pseudobrookite Sc$_{2}$TiO$_{5}$(001) surface, 15.0 Å thick | HSE06 | electron affinity 3.46 eV
trigonal AuCu$_{5}$Sn$_{4}$Bi$_{2}$ (space group P3m1), antimony substituting for bismuth (next to 6 Cu), 1-in-6 replacement | HSE06 | substitution energy -0.24 eV
tetragonal TiAg$_{4}$ (space group I4/m) | rev-vdW-DF2 (remark: doubtful: it includes the strain energy of another functional's geometry) | formation energy 0.02 eV/atom
hexagonal Zr$_{4}$GaPN$_{2}$ (space group P$\bar{6}$m2), oxygen substituting for nitrogen, 1-in-8 replacement | HSE06 | substitution energy -0.95 eV
monoclinic HfZrSeSTe$_{2}$ (space group C2/m) | r2SCAN+D3(BJ) | volume 27.2 Å³/atom
tetragonal Hf$_{4}$NiAl (space group P4/mcc) | mBEEF | density of states within about 0.4 eV of the Fermi level 1.191 states/eV per atom
hexagonal Mn$_{4}$AlSnC$_{2}$(11$\bar{2}$0) surface (space group P$\bar{6}$m2), 5.9 Å thick | r2SCAN (remark: not the ground state) | density of states within about 0.2 eV of the Fermi level 0.452 states/eV per atom | spin polarisation near the Fermi level -19.98 % | largest spin moment on one atom 3.144 μB
monoclinic Ti$_{8}$C$_{4}$O$_{3}$ (space group C2/m), sulfur substituting for carbon (site 3 of 3), 1-in-8 replacement | r2SCAN | substitution energy 0.41 eV
tetragonal HfTiAuCu (space group P4mm) | LDA | density of states within about 0.2 eV of the Fermi level 0.559 states/eV per atom | mean Fermi velocity 4.123 10⁵ m/s
BaFeSi$_{3}$, (100)-oriented film, around 8 Å in thickness, indices relative to the ordered structure's axes | HSE06 | density of states within about 0.2 eV of the Fermi level 0.199 states/eV per atom | spin polarisation near the Fermi level 21.33 % | largest spin moment on one atom 2.788 μB
monoclinic Ti$_{2}$SSe$_{2}$Te (space group Pm) | r2SCAN+D3(BJ) | lattice constant a 6.288 Å | lattice constant b 3.522 Å | lattice constant c 6.178 Å | density 5.017 g/cm³ | mean distance to the nearest neighbour 2.516 Å | mean distance from Ti to its 6 nearest neighbours 2.569 Å
cubic Ti$_{3}$Sn (space group Pm$\bar{3}$m), barium substituting for titanium, 1-in-24 replacement | vdW-DF3-opt1 | density of states within about 0.4 eV of the Fermi level 1.405 states/eV per atom
TaCuZn2 (space group P4mm), (110) surface, 4.0 Å film | vdW-DF-cx | work function 3.64 eV
tetragonal RuPt$_{4}$Pd (space group P4/mmm), neutral platinum-on-ruthenium antisite, 54-site supercell | r2SCAN | mean outward shift of the defect site's first shell of neighbours 0.036 Å | largest shift of a host atom 0.083 Å
trigonal B$_{3}$N$_{2}$As (space group P3m1) | GFN1-xTB (tight binding) | density of states within about 0.4 eV of the Fermi level 0.068 states/eV per atom
tetragonal RhSn$_{4}$(110) surface (space group I4$_{1}$/acd), 6.6 Å thick | r2SCAN | density of states within about 0.2 eV of the Fermi level 0.542 states/eV per atom
NiSnBi, (11$\bar{2}$0)-oriented film, ~8 Å thick, indexed on the ordered crystal's axes, outermost Sn replaced by Sb | HISS (remark: doubtful) | density of states within about 0.2 eV of the Fermi level 0.307 states/eV per atom
trigonal Sc$_{2}$C(11$\bar{2}$0) surface (space group P$\bar{3}$m1), 11.5 Å thick | SOGGA | work function 3.00 eV
monoclinic ZrPS (space group C2/m), neutral sulfur vacancy, relative to the pure elements, supercell of 30 atoms | SOGGA (remark: doubtful: it includes the strain energy of another functional's geometry) | formation energy 2.88 eV
φ-AgIn$_{2}$ (space group I4/mcm), nickel substituting for indium, 1-in-16 replacement | MACE-MPA-0 (machine-learned potential) | substitution energy 0.50 eV
Ge$_{2}$Te$_{3}$, aluminum substituting for germanium (4-fold site) in a sheet, x_Al = 25% | r2SCAN | lattice constant a 6.960 Å | height between the outermost atoms 3.690 Å | mean distance from the doped site to its 4 nearest neighbours 2.566 Å | change in area per atom -0.100 %
Ba2GaAsP (space group Pmmn), (100) surface, 8.6 Å film | PBEsol | surface energy 0.43 J/m2
tetragonal SrMgPt$_{2}$Zn (space group I$\bar{4}$m2), calcium substituting for strontium, 1-in-5 replacement | r2SCAN+SOC | density of states within about 0.4 eV of the Fermi level 0.339 states/eV per atom
La7Bi2SbN2 (space group I4/mmm), As substituting for Bi, 1 in 4 | PBEsol | density of states within about 0.4 eV of the Fermi level 0.748 states/eV per atom